Computed values

We ran LAK on r²SCAN geometries on an In atom (neighbours O at 2.08, 2.11, 2.12, 2.14 and 2.18 Å; nearest metal Zn at 3.01 Å; 4.72 Å from the defect) at an O vacancy (charge +1; the missing O was bonded to 4 Zn; nearest metals Zn at 1.9 Å, Zn at 1.9 Å, Zn at 2.7 Å, Zn at 2.7 Å and Zn at 3.4 Å) in amorphous In-Ga-Zn oxide (In:Ga:Zn = 1:1:4) (remark: not checked against measurements; a learned potential made the glass; it may ionize in a larger cell; the isotropic part lacks core polarization; this form is never the stable one in HSE06) and found that its isotropic hyperfine constant A_iso of ¹¹⁵In is 51.5 MHz, its ¹¹⁵In A-tensor principal value (smallest by absolute value) is 50.3 MHz, its principal hyperfine parameter Aii of ¹¹⁵In (second largest in magnitude) is 51.3 MHz and its largest-magnitude principal value of the ¹¹⁵In hyperfine tensor is 52.8 MHz.
When Hf0.5Zr0.5O2, tetragonal, S.G. P42/nmc, 6.25% of cation sites occupied by Ti (in-plane lattice fixed to the polar phase's (111) plane at +1% biaxial strain, most stable orientation of this phase, one Hf15Zr15Ti2O64 special quasirandom structure) is calculated with r2SCAN meta-GGA (remark: not checked against measurements; the tetragonal cell is distorted, and is tetragonal only on average), the ⟨ε∞⟩ is 4.94.
When a substitutional magnesium impurity at the silicon site adjacent to an oxygen monovacancy in alpha-quartz silica (charge -1, spin 1/2, about C1 symmetry, nucleus: Si with 3 O at 1.61 to 1.62 Å, with the most spin) is calculated with DD-PBE0 on HSE06 geometries, the Voronoi atomic spin population ρ is 0.663 electrons.
When the gas-phase oxygen atom transfer (OAT) reaction of RuOF4 with CO forming RuF4 and CO2 is calculated with r²SCAN-D4 on a saddle from the learned potential OrbMol-v2 (remark: not checked against measurements; DFT didn't confirm this saddle), the singlet transition-state energy without ZPE relative to the free reactants is 83.7 kJ/mol and the transition-state electronic energy relative to the separated reactants (quintet path) is 143.5 kJ/mol.
We ran rev-vdW-DF2 on SiI2N(C(CH3)(NCH(CH3)2))(CH(CH3)2)* on Ni/Si-terminated NiSi(111) and found that its smallest bond length between N of the adsorbate and Si of the surface is 1.90 Å, its smallest bond length between Si of the adsorbate and Ni of the surface is 2.20 Å, its smallest bond length between I of the adsorbate and Si of the surface is 2.82 Å, its d_max(C-C) within the adsorbate is 1.53 Å, its largest C-N bond length inside the adsorbate is 1.50 Å and its N-Si bond length of the adsorbed species is 1.86 Å.
When gaseous Ti(OiPr)4 (name: tetraisopropoxotitanium (TTIP)) is calculated with binary-encounter-Bethe (BEB) theory on Hartree-Fock orbitals with an ωB97M-V threshold (remark: not checked against measurements; Hartree-Fock's electronic state may differ from DFT's), the total EI cross section (70 eV) is 39.2 Å², the total EI cross section (100 eV) is 39.1 Å², the total EI cross section (200 eV) is 32.0 Å², the total EI cross section (500 eV) is 19.2 Å² and the total EI cross section (1000 eV) is 11.8 Å².
We ran LC-ωPBE-D3(BJ)/SMD//B3LYP-D4 on the aqueous cleavage of the Hf-O bond of Hf(OH)3-OAl(OH)2(H2O) (a cluster model of doped or mixed HfO2) by OH⁻ (microsolvated by 3 additional H2O, c(etchant) = 1 mol/L, bond hydrolysis) (remark: this method missed its lab check; includes the metal's uptake of water; the metal may hold too few waters; forms with a further bridge, which can be much lower, were left out) and found that its relative Gibbs energy of the pre-reactive complex (25 °C, separated reactants as zero) is -102.2 kJ/mol, its relative Gibbs free energy of the Hf–O cleavage TS at 25 °C (separated reactants = 0) is -56.4 kJ/mol and its free energy of the product complex with respect to the isolated reactants at 25 °C is -95.4 kJ/mol.
We ran harmonic transition-state theory on rev-vdW-DF2 on CH3CHCH2(ads) → CH3CHCH(ads) + H(ads) on Al3Sc(111) with mixed Al/Sc termination (remark: this method missed its lab check on barriers) and found that its lg(k_fwd/s⁻¹) at 200 °C is 5.1, its lg(k_fwd/s⁻¹) at 300 °C is 6.5, its lg(k_fwd/s⁻¹) at 400 °C is 7.5, its log10 of the reverse rate constant in s⁻¹ at 300 °C, per site at unit coverages is 5.0 and its reactive sticking coefficient at 300 °C (log10) is -3.8.
We ran optB88-vdW//rev-vdW-DF2 on the reaction Al(N(CH3)2)2* + IrCl(CO)3* → Al(N(CH3)2)2Cl* + Ir(CO)3* on Al/Ir-terminated IrAl(110) (remark: the same calculation in rev-vdW-DF2 missed its lab check; a lower path, on which other bonds change too, may exist; only an estimate, as no saddle converged) and found that its reaction barrier referenced to the separately adsorbed reactants is 0.39 eV.
When Zn(C2H5) adsorbed on the Cu(111) surface is calculated with optB88-vdW//rev-vdW-DF2 (remark: the same calculation in rev-vdW-DF2 missed its lab check), the ΔEf (vs. Zn(s), CH4(g), H2(g)) is 0.98 eV.
We ran RPBE//rev-vdW-DF2 on the reaction Ru(EtCp)(dmpd)* → Ru(cyclo[C(CHCH3)CHCHCHCH])(dmpd)* + H* on Ru(0001) (dmpd: 2,4-dimethylpentadienyl) and found that its saddle-point energy with respect to the gaseous reactant is 1.18 eV.
We ran r²SCAN+rVV10 on one adsorbed Co atom on an Ag(111) substrate (remark: this method missed its lab check on barriers) and found that its activation energy for adatom hopping along the easiest direction is 0.056 eV.